Simulation summary

Q: What does r²SCAN give for H_i in a-In2O3 (H bound to a pair of In atoms at distances of 1.88 and 1.94 Å, q = -1, no O closer to H than the one at 2.61 Å) (remark: a learned potential made the glass; this method's wavenumbers just missed their lab check)?
A: The highest hydrogen mode frequency, harmonic is 1512 cm-1 and the QTAIM charge of H is -0.46 e.

Q: What does PBEsol ΔSCF on r²SCAN+rVV10 geometries give for a Cl atom (bonded to In; accepting an H bond from O; one of 3 alike) of intact adsorbed InCl3 on hydroxylated α-cristobalite SiO2(101) (single silanols, 4.9 OH/nm²) (adsorption density 0.61 nm⁻²) (remark: not checked against measurements)?
A: The E_B(Cl 2p3/2) − E_B(Cl 2p3/2, Cl bonded to In in InCl3 gas) is -1.05 eV.

Task: estimate the r²SCAN result for an O atom (bonded to 2 In and 1 Ga; 2.19 Å from the defect) at an O vacancy (charge 0; the missing O was bonded to 1 In and 2 Ga; nearest metals Ga at 1.7 Å, In at 2.0 Å, Ga at 2.1 Å, Ga at 3.0 Å and Zn at 3.3 Å) in InGaZnO4 quenched into the amorphous state at 270 K ps⁻¹ (remark: not checked against measurements; a learned potential made the glass; with the core hole its sign may differ).
Answer: O 1s binding energy shift in the initial-state approximation, relative to the O mean in the pristine film -0.18 eV and initial-state O 1s core-level binding energy shift relative to the same atom in the defect-free structure -0.02 eV

Task: estimate the harmonic transition-state theory on RPBE//rev-vdW-DF2 result for dissociation of adsorbed cyclo[C(C(CH3)2)CHCHC(CH2)CHCH] into cyclo[C(C(CH2)(CH3))CHCHC(CH2)CHCH]* and H* on Ru(0001).
Answer: log10 k_f(200 °C) in s⁻¹ 8.0, log10 k_f(300 °C) in s⁻¹ 8.9, log10 k_f(400 °C) in s⁻¹ 9.5, log10 of the site-normalized backward rate constant in s⁻¹ at unit coverages, 300 °C 5.2 and log10 of the probability of reaction per surface impingement from the gas at 300 °C 0.0